Simulation summary

magnesium nickel phosphide MgNi2P (space group Pnma, #62), r2SCAN structure, axes c < b < a | LAK | ballistic conductance per area (across the (001) plane): 0.337 ×10¹⁵ S/m² | ballistic conductance per area (across the (100) plane): 0.210 ×10¹⁵ S/m² | ballistic conductance per area (across the (010) plane): 0.315 ×10¹⁵ S/m² | ballistic conductance per area (across the (110) plane): 0.264 ×10¹⁵ S/m² | ballistic conductance per area (across the (101) plane): 0.316 ×10¹⁵ S/m² | ballistic conductance per area (across the (011) plane): 0.344 ×10¹⁵ S/m²
molybdenum iridium boride Mo2IrB2 (space group Pnnm, #58), r2SCAN structure, axes c < a < b | HSE06 hybrid DFT | ballistic conductance per area (across the (111) plane): 0.444 ×10¹⁵ S/m²
intermetallic Li2IrGa (space group F-43m, #216), r2SCAN structure | HSE06 hybrid DFT | ballistic conductance per area (across the (001) plane): 0.763 ×10¹⁵ S/m² | ballistic conductance per area (across the (110) plane): 0.735 ×10¹⁵ S/m² | ballistic conductance per area (across the (111) plane): 0.729 ×10¹⁵ S/m²
barium platinum antimonide BaPtSb (space group P-6m2, #187), r2SCAN structure | HSE06 hybrid DFT (remark: without dispersion, so weakly bound layers or chains may lie too far apart) | ballistic conductance per area (across the (0001) plane): 0.146 ×10¹⁵ S/m² | ballistic conductance per area (across the (10-10) plane): 0.477 ×10¹⁵ S/m² | ballistic conductance per area (across the (11-20) plane): 0.489 ×10¹⁵ S/m² | ballistic conductance per area (across the (10-11) plane): 0.395 ×10¹⁵ S/m²
MgIn3 (space group Pm-3m) | DFT (PBEsol) (remark: not checked against measurements) | ballistic conductance per area (across the (001) plane): 0.798 ×10¹⁵ S/m² | ballistic conductance per area (across the (110) plane): 0.814 ×10¹⁵ S/m² | ballistic conductance per area (across the (111) plane): 0.799 ×10¹⁵ S/m² | ballistic conductance per area (mean over all planes): 0.806 ×10¹⁵ S/m²
B2 MgAg (space group Pm-3m), r2SCAN structure | r²SCAN+SOC | ballistic conductance per area (across the (001) plane): 0.788 ×10¹⁵ S/m² | ballistic conductance per area (across the (110) plane): 0.796 ×10¹⁵ S/m² | ballistic conductance per area (across the (111) plane): 0.847 ×10¹⁵ S/m²
intermetallic Pt2In3 (space group P-3m1, #164), r2SCAN structure | DFT (PBEsol) | ballistic conductance per area (across the (0001) plane): 0.318 ×10¹⁵ S/m² | ballistic conductance per area (across the (10-10) plane): 0.455 ×10¹⁵ S/m² | ballistic conductance per area (across the (11-20) plane): 0.442 ×10¹⁵ S/m² | ballistic conductance per area (across the (10-11) plane): 0.425 ×10¹⁵ S/m²
nickel tin phosphide Ni2SnP (space group Pnma, #62), r2SCAN structure, axes b < c < a | r2SCAN meta-GGA | ballistic conductance per area (across the (111) plane): 0.573 ×10¹⁵ S/m²